Calculated properties

| Crystal | Space group | Method | Result |
|---|---|---|---|
| FePd6Au2 | C2/m | r2SCAN | single-crystal elastic constant C11 252 GPa; single-crystal elastic constant C12 160 GPa; single-crystal elastic constant C13 123 GPa; single-crystal elastic constant C22 212 GPa; single-crystal elastic constant C23 157 GPa; single-crystal elastic constant C33 256 GPa |
| orthorhombic Nb4TiB6 | Cmmm, No. 65 | r2SCAN | single-crystal elastic constant C44 229 GPa; single-crystal elastic constant C55 253 GPa; single-crystal elastic constant C66 214 GPa |
| tetragonal Al4CuPd2 | P4/mmm, No. 123 | r2SCAN | single-crystal elastic constant C11 229 GPa; single-crystal elastic constant C12 63.4 GPa; single-crystal elastic constant C13 119 GPa; single-crystal elastic constant C33 183 GPa; single-crystal elastic constant C44 76.6 GPa; single-crystal elastic constant C66 28.1 GPa |
| triclinic Ca5Sr4Ba3 | P-1, No. 2 | r2SCAN | single-crystal elastic constant C45 0.5 GPa; single-crystal elastic constant C46 -0.5 GPa; single-crystal elastic constant C56 -0.1 GPa |